Computed values

Q: What does r2SCAN (VASP, relaxed, arrangements: 3) give for P hopping along Si⁰-Si³⁺-O at a Si(001)/SiO2 interface, model A (entry 5: Si-Si 2.33 Å, Si-O-Si 131°)?
A: The ΔE of the hop is 2.71 eV.

Q: What does HSE06 (VASP, on relaxed structures, arrangements: 3) give for the elementary fluorine diffusion step along Si⁰–Si³⁺–O in structure A of the (111)-oriented Si–SiO$_{2}$ interface (-1 charge state, entry 45 with Si–Si = 2.36 Å and Si–O–Si = 141°)?
A: The ΔE of the hop is -1.51 eV.